formula & system & theory & Wiberg bond order between the central Al and the leaving N & IAO partial charge of the central Al [e] & q_IAO(leaving N) [e] \\
\hline
the second transition state in the aqueous cleavage of the Al-N bond of AlCl2(H2O)-NH2 (a cluster model of AlN) by HCl & 3 further explicit waters, etchant at 1 mol/L, its parts already together, a path on which the metal first binds the new group; at this point: Al-N breaks and H transfer & ωB97M-V/SMD//B3LYP-D4 & 0.11 & 1.06 & -0.83 \\
first TS of aqueous Br₂-mediated Al-N bond oxidation in the AlN model cluster Al(OH)₂(H₂O)-NH₂ & 3 further explicit waters, etchant at 1 mol/L, multistep oxidation; at this point: N-Br forms & ωB97M-V/SMD//B3LYP-D4 & 0.63 & 1.52 & -1.08 \\
the second transition state in the aqueous cleavage of the Al-N bond of Al(OH)F(H2O)-NHAl(OH)2(H2O) (a cluster model of AlN) by HF with H3O⁺ & 3 further explicit waters, etchant at 1 mol/L, its parts already together, a path on which the metal first binds the new group; at this point: Al-N breaks & ωB97M-V/SMD//B3LYP-D4 & 0.11 & 1.58 & -1.05 \\